Simulation summary

tetragonal Pb2ZnBeAs4 [I-42m]
functional: GGA-PBEsol
ΔEf: 0.0 eV per atom

tetragonal RhLaP [I4_1md]
functional: r²SCAN
DOS within ~0.2 eV of EF: 0.525 states/eV per atom

trigonal ordered Hf0.2Ti0.8S2 [P-3m1], biaxially strained by -3% in the (0001) plane
functional: MS-PBEl
computed E_gap: 0.0 eV

tetragonal Al5Ti4Rh [P4/mmm]
functional: HISS
DOS within ~0.2 eV of EF: 0.492 states/eV per atom
G_VRH: 92.78 GPa
Hill Young's modulus EH: 226.9 GPa
C11: 277.5 GPa
C12: 54.06 GPa
C13: 94.03 GPa

monoclinic Ir2W [C2/m]
functional: MACE-MPA-0 (machine-learned potential)
cell volume per atom: 15 Å³ per atom

hexagonal ordered In0.75Al0.25B2 [P6/mmm]
functional: LDA
remark: doubtful: it includes the strain energy of another functional's geometry
ΔEf: 0.4 eV per atom

triclinic C22H12O4 [P-1]
functional: DD-RSH-CAM
computed E_gap: 4.1 eV

Y3PSb2 [P-3m1], +1.5% biaxial strain in the (0001) plane
functional: rev-vdW-DF2
DOS within ~0.2 eV of EF: 0.159 states/eV per atom

La3FeGaS7 [P63], spins ferromagnetic
functional: GGA-PBEsol
remark: doubtful: the run may have ended in a false, metastable or unconverged electronic or spin state
magnetic moment per atom: 0.0 Bohr magnetons per atom

orthorhombic ZnBa2O3 [Immm]
functional: HSE06
maximum distance from Ba to its first-shell neighbors: 2.833 Å

Cr2Ir3 [I4/mmm]
functional: GGA-PBEsol
DOS within ~0.2 eV of EF: 0.922 states/eV per atom

tetragonal Rb2GeBr2I2 [I4/mmm]
functional: HSE06
computed Eg (direct): 1.754 eV
directional harmonic mean hole mass ⟨1/mh*⟩⁻¹: 0.199 m₀
G_VRH: 7.07 GPa
Hill Young's modulus EH: 18.28 GPa
C11: 36.30 GPa
C12: 7.50 GPa

orthorhombic AgNaSe [Cmme]
functional: SevenNet-0 (machine-learned potential)
remark: doubtful: it relaxed to a cell whose proportions differ from the given one's by over 8%; without LO-TO splitting
top zone-centre optical mode: 226 cm-1

trigonal PtCdF6 [P-31c], constrained to the ZnPtF6 lattice
functional: HSE06
remark: doubtful
directional harmonic mean hole mass ⟨1/mh*⟩⁻¹: 3.534 m₀

triclinic Au2SnH8 [P-1], +1.6% strain applied along the [100] axis
functional: HSE06+D3(BJ)
remark: doubtful: the average over energy may be far from the value at the Fermi level itself, and can even change the other way
DOS within ~0.4 eV of EF: 0.016 states/eV per atom

trigonal ScLuSe2 [P-3m1]
functional: r²SCAN
DOS within ~0.4 eV of EF: 0.422 states/eV per atom